Simulation summary

When K3AuGe4 (Pmmn) is calculated with DFT-PBEsol, the computed band gap is 0.72 eV.
When rhombohedral Pb4GeS2Se3 (R-3m) (biaxially strained by -1.5% in the (11-20) plane, cell otherwise fixed) is calculated with HISS, the computed band gap is 0.63 eV.
When tetragonal Na2SiMoN4 (I-4) (biaxial ε_∥ = +1.5%, (001) plane) is calculated with DFT-HSE06, the computed band gap is 3.53 eV.
In experiments on unstrained ScN (Fm-3m), the band gap is 0.9 eV. We ran TPSS on cubic ScN (biaxial ε_∥ = -0.5%, (001) plane) and found that its computed band gap is 0.00 eV.
When tetragonal intermetallic Sc2FeIr (P4/mmm) is calculated with PBEsol+DMFT, the computed band gap is 0.00 eV.
When tetragonal Zr4GaSi (zirconium gallium silicide) (I422) (at p = 1.5 GPa) is calculated with DFT-HSE06, the computed band gap is 0.00 eV.
We ran DD-PBE0 on tetragonal Ca2MgSi2S7 (P-421m) and found that its computed band gap is 4.61 eV.
When orthorhombic CaPdSi3 (calcium palladium silicide) (Cmmm) (at the lattice parameters of CaNiSi3) is calculated with DFT-PBEsol, the computed band gap is 0.00 eV.
When monoclinic CCl3F3Ge (C2/m) (uniaxially strained by +3% along [100]) is calculated with DD-r2SCANH, the computed band gap is 9.36 eV.
We ran DSH on tetragonal CsMg4SbAs2 (P4/mmm) (biaxial ε_∥ = +2%, (100) plane) and found that its computed band gap is 1.74 eV.
We ran DFT-HSE06 on monoclinic SnPb2STe2 (C2/c) and found that its computed band gap is 0.48 eV.
When cubic Ba2CoPO6 (Fm-3m) (ISPIN = 1) is calculated with HSE12s (remark: doubtful), the computed band gap is 1.34 eV.